hexagonal lanthana, germanium substitutional on lanthanum, charge 0, spin 1/2, about C3v symmetry, nucleus: La with 7 O at 2.39 to 2.74 Å, 5.78 Å from the atom with the most spin, mean of 3 alike by PBEsol on HSE06 geometries (remark: this charge is never the stable one) => local spin population from Voronoi analysis 0.001 electrons
Si2N2O in Cmc21, C on N's site next to N on O's site, charge +1, spin 1/2, about C1 symmetry, nucleus: Si with 1 O at 1.64 Å, 2 N at 1.70 to 1.71 Å and 1 C at 2.02 Å, 3.15 Å from the atom with the most spin by PBEsol on HSE06 geometries => local spin population from Voronoi analysis 0.053 electrons
ZB gallium arsenide, manganese substitutional on gallium, charge -1, spin 5/2, about Td symmetry, nucleus: Ga with 4 As at 2.42 to 2.47 Å, 4.02 Å from the atom with the most spin, mean of 12 alike by DD-PBE0 on HSE06 geometries => local spin population from Voronoi analysis 0.014 electrons
silicon-I, substitutional gallium neighboring substitutional gold, charge +1, spin 1/2, about Cs symmetry, nucleus: Ga with 3 Si at 2.39 to 2.40 Å and 1 Au at 2.64 Å, part of the defect, 4.08 Å from the atom with the most spin by PBEsol on HSE06 geometries => local spin population from Voronoi analysis 0.017 electrons
cubic carbon (C) in Fd-3m, #227, substitutional zinc, charge +1, spin 3/2, about Td symmetry, nucleus: C with 4 C at 1.50 to 1.55 Å, 1.5 Å from the atom with the most spin, mean of 12 alike by r2SCAN on HSE06 geometries => local spin population from Voronoi analysis 0.015 electrons
m-hafnia, vacant oxygen site neighboring a calcium substitutional on hafnium, charge +1, spin 1/2, on the O site with 3 Hf at a mean 2.08 Å, about C1 symmetry, nucleus: Hf with 7 O at 2.04 to 2.23 Å, 2.23 Å from the atom with the most spin by DD-PBE0 on HSE06 geometries (remark: this charge is never the stable one) => local spin population from Voronoi analysis -0.013 electrons
wurtzite aluminum nitride in P6_3mc, #186, sulfur substitutional on nitrogen neighboring a hafnium substitutional on aluminum, charge +1, spin 1/2, about Cs symmetry, nucleus: Hf with 4 N at 2.03 to 2.40 Å and 1 S at 2.41 Å, part of the defect and with the most spin by r2SCAN on HSE06 geometries => local spin population from Voronoi analysis 0.499 electrons
hexagonal gallium nitride, manganese substitutional on gallium neighboring a beryllium substitutional on gallium, charge +1, spin 1, about Cs symmetry, nucleus: Mn with 4 N at 1.72 to 1.84 Å, part of the defect and with the most spin by DD-PBE0 on HSE06 geometries => local spin population from Voronoi analysis 2.060 electrons
4H-silicon carbide, vacant carbon site neighboring a sulfur substitutional on carbon, 4H polytype, charge +1, spin 1/2, on the hexagonal site of C and the quasi-cubic site of C, about Cs symmetry, nucleus: Si with 2 C at 2.01 Å, 1 Si at 2.33 Å and 1 S at 2.44 Å, 2.66 Å from the atom with the most spin by DD-PBE0 on HSE06 geometries => local spin population from Voronoi analysis 0.118 electrons
zinc-blende gallium phosphide, hydrogen interstitial neighboring a cadmium substitutional on gallium, charge -1, spin 1/2, about C3v symmetry, nucleus: Ga with 4 P at 2.35 to 2.37 Å and 1 H at 2.57 Å, 2.57 Å from the atom with the most spin, mean of 3 alike by HSE06 hybrid DFT (remark: this charge is never the stable one) => local spin population from Voronoi analysis 0.050 electrons, site-projected net spin of s character (PAW sphere) 0.030 electrons, spin-up minus spin-down p occupation in the atom's PAW sphere 0.023 electrons, d-projected spin magnetization within the atom's PAW sphere 0.001 electrons
zinc-blende InP in F-43m, O on P's site next to S on P's site, charge +1, spin 1/2, about Cs symmetry, nucleus: In with 4 P at 2.55 to 2.58 Å, 7.05 Å from the atom with the most spin, mean of 2 alike by HSE06 hybrid DFT (remark: this charge is never the stable one) => local spin population from Voronoi analysis 0.007 electrons, site-projected net spin of s character (PAW sphere) 0.003 electrons, spin-up minus spin-down p occupation in the atom's PAW sphere 0.004 electrons, d-projected spin magnetization within the atom's PAW sphere 0.001 electrons
rutile tin dioxide, copper substitutional on tin, charge 0, spin 3/2, about C2v symmetry, nucleus: Sn with 6 O at 2.05 to 2.08 Å, 3.69 Å from the atom with the most spin, mean of 4 alike by DD-PBE0 on HSE06 geometries (remark: the ground state is unsure) => local spin population from Voronoi analysis 0.001 electrons